{"compound": "a single Co adatom on Al(111) with Mo in a quarter of its top layer", "method": "transition-state theory on RPBE with PBEsol's prefactor", "remark": "not checked against measurements; the adatom is metastable, as it's lower once it enters or rearranges the surface; the adatom is partly embedded, or the surface buckles under it; functionals disagree on its spin; the added element's arrangement is assumed; the prefactor is assumed, and may be tenfold off", "rate constant k_ex(25 °C) per path for exchange with a surface atom [s⁻¹]": 2.3e+08, "rate constant k_ex(100 °C) per path for exchange with a surface atom [s⁻¹]": 1.8e+09, "rate constant k_ex(250 °C) per path for exchange with a surface atom [s⁻¹]": 1.8e+10, "rate constant k_ex(400 °C) per path for exchange with a surface atom [s⁻¹]": 6.7e+10}
{"compound": "Si3H8* → SiH3SiH2SiH2* + H* on Br-precovered, Si-terminated TaSi2(10-12) (7.9 Br/nm²)", "system": "1.53 nm² of surface per periodic cell", "method": "RPBE//rev-vdW-DF2", "remark": "not checked against measurements; the surface itself rearranges; an adsorbed state may be short-lived; it may split as it lands; the layer rearranges into a higher form than its reference, and a lower one may exist; the layer has a lower arrangement that the search missed; may include a further rebuilding of the surface", "energy change of the surface reaction, each species adsorbed on its own [eV]": 0.82}
{"compound": "sublimation 1/3 Ag3(C10H10F7N2)3(s) → AgC10F7H10N2(g) (C10H10F7N2 has SMILES CC(C)(C)c1cc(C(F)(F)C(F)(F)C(F)(F)F)n[n-]1)", "system": "ordered representation of a disordered molecular crystal, in space group P21/c, primitive cell containing 4 formula units", "method": "r²SCAN+rVV10//rev-vdW-DF2", "remark": "the same calculation in rev-vdW-DF2 missed its lab check on differences between like compounds", "magnitude of the static lattice energy (vibrations neglected) [kJ/mol]": 303.2, "subl. enthalpy (298 K, ΔE_static − 2RT approximation) [kJ/mol]": 298.2}
{"compound": "bare alpha-Al2O3 (0001)", "system": "Cl atom (bonded to Sn; one of 2 alike) of intact adsorbed SnCl4, 0.73 nm⁻² coverage", "method": "PBEsol ΔSCF on r²SCAN+rVV10 geometries", "remark": "not checked against measurements; partly dissociated, with a bond stretched by over 18%; at best metastable, as a reacted form is lower", "Cl 2p3/2 binding energy shift relative to Cl bonded to Sn in gas-phase SnCl4 [eV]": -3.13}
{"compound": "rearranged, initially bare β-Si3N4(0001) with 0.7 N/nm² each replaced by 3 Br", "system": "reaction N(surface) + 3 HBr(g) → 3 Br(surface) + NH3(g), simulation cell with a 1.50 nm² cross-section parallel to the surface", "method": "rev-vdW-DF2//r²SCAN+rVV10", "remark": "not checked against measurements; a rebuilt layer, which a real surface needn't reach; its edge-sharing tetrahedra may be unusually reactive", "mean energy change of the reaction on going from zero to this coverage [eV]": -5.75}
{"compound": "cubic Y2O3", "space_group": "Ia-3", "system": "Fe on Y's site, on the Y site with 6 O neighbours at a mean 2.28 Å, net spin 4 μB at charge +1 and 5 μB at charge 0", "method": "HSE", "remark": "such energies were too low in their lab check", "vertical transition energy for radiative electron capture, initial charge state +1 [eV]": 3.36}
{"compound": "bare cubic TaN(100), distorted", "system": "surface Ta atom (bonded to 5 N, and to 2 C of the adsorbate; 0.1 Å below the adsorbate-free surface's top heavy atom; one of 2 alike) beside intact adsorbed dicobalt hexacarbonyl tert-butylacetylene, coverage 0.65 per nm²", "method": "r²SCAN+rVV10", "remark": "the thin slab distorts; the surface is metastable, as it has a lower form; a lower magnetic state wasn't used; partly dissociated, with a bond stretched by over 18%", "minimum bond distance r_min(Ta–N) [Å]": 2.20, "Ta-N bond length (max) [Å]": 2.61, "minimum substrate–adsorbate bond length d(Ta–C) [Å]": 2.23, "d_max(Ta–C_ads) [Å]": 2.29}
{"compound": "amorphous phase of In-Ga-Zn-O with 3:1:2 cation stoichiometry", "system": "O atom (bonded to 2 In and 2 Zn; 3.57 Å from the defect) at an O vacancy with one H 2.8 Å away (charge -1; as H on metal; the missing O was bonded to 2 In, 1 Ga and 1 Zn; the metals nearest to the vacant site are In at 1.5 Å, In at 2.1 Å, Zn at 2.2 Å, Ga at 2.2 Å and Ga at 3.4 Å)", "method": "HSE06 on r²SCAN geometries", "remark": "such values missed their lab check; a learned potential made the glass; metals trap two of the electrons, and in HSE06 such forms are almost never as stable as charge +1", "¹⁷O quadrupole coupling constant (C_Q) [MHz]": -3.15}
{"compound": "amorphous Ga-Zn-O with Ga:Zn = 5:1", "system": "Ga atom (bonded to 4 O; 3.74 Å from the defect) at an O vacancy (charge 0; the missing O was bonded to 3 Ga and 1 Zn; nearest metals Ga at 1.4 Å, Ga at 1.8 Å, Zn at 2.6 Å, Ga at 2.8 Å and Ga at 3.5 Å)", "method": "LAK on r²SCAN geometries", "remark": "such values missed their lab check; a learned potential made the glass; includes a lasting rearrangement of the glass", "nuclear quadrupole coupling constant C_Q of ⁷¹Ga [MHz]": -22.1}
{"compound": "β-Ga2O3", "space_group": "C2/m", "system": "Si on Ga's site next to Zn on Ga's site, charge 0, at a 4-fold site of Ga, C1 symmetry, local vibrational mode: the 2nd highest of 4, mainly a stretch of O-Si", "method": "RPBE at r²SCAN's lattice", "remark": "its lab check passed, but had no case like this", "ω_harm [cm⁻¹]": 865}
{"compound": "Al on Ga's site with added F near the interface of amorphous SiO2 on amorphous InGaZnO4 (model 2)", "system": "6.4 Å into the amorphous InGaZnO4 from interface 1", "method": "HISS", "remark": "one site in one model; the passivant doesn't stay bonded at the defect; includes a wider rearrangement of the stack; involves a charge at which the stack's own anions bond to each other; the same calculation in HSE06 missed its lab check", "defect level (+2/-1) above E_V of a-InGaZnO4 [eV]": 1.86}
{"compound": "amorphous phase of In-Ga-Zn-O with 1:1:4 cation stoichiometry", "system": "O atom (bonded to 1 In and 3 Zn; 2.22 Å from the defect) at an O vacancy (charge +2; the missing O was bonded to 1 In, 1 Ga and 2 Zn; nearest metals Zn at 2.1 Å, Zn at 2.3 Å, Ga at 2.3 Å, In at 2.6 Å and Ga at 2.9 Å)", "method": "HSE06 on r²SCAN geometries", "remark": "such values missed their lab check; a learned potential made the glass", "¹⁷O quadrupole coupling constant (C_Q) [MHz]": -2.69}
{"compound": "the gas-phase oxidative addition CoH(PF3)3 + Si2H6 → CoH(SiH3)2(PF3)3", "method": "ωB97X-D3(BJ)", "q(Co) (Hirshfeld, reactant 1) [e]": -0.18, "length of the Si-Si bond of the second reactant that undergoes reaction [Å]": 2.33, "MBO of the reacting Si–Si bond in reactant 2": 0.95, "q(Si) (Hirshfeld, reacting atom of reactant 2) [e]": 0.2}
{"compound": "PbZrO3", "space_group": "Pbam", "system": "gold incorporated on the lead sublattice (AuPb), 4h site, CN = 8 (O), d_avg = 2.73 Å", "method": "r²SCAN with HSE06 band edges", "remark": "this method missed its lab check", "most positive stable charge [e]": 3, "lowest stable defect charge state [e]": -3}
{"compound": "polar orthorhombic (Pca21) Hf0.5Zr0.5O2 with Ga on 12.5% of the cation sites and compensating vacancies on 3.12% of the O sites", "system": "(111) film at 0% biaxial strain, one quasi-random Hf14Zr14Ga4O62 cell, uniform polarization reversal with oxygen crossing the cation planes, through Pbcm", "method": "r²SCAN+rVV10", "remark": "includes an atom's hop to another site", "anion switching displacement relative to the cations (mean) [Å]": 0.813, "average dynamical charge per anion along the switching path [e]": -2.01}
{"compound": "polar orthorhombic (Pca21) ZrO2 with La on 6.25% of the cation sites and compensating vacancies on 1.56% of the O sites", "system": "clamped to the polar phase's (001) plane at +1% biaxial strain, in its own lowest orientation, one quasi-random Zr30La2O63 cell", "method": "HSE06 on r²SCAN+rVV10 geometries", "remark": "not checked against measurements", "calculated energy band gap (counting any defect levels) [eV]": 4.92}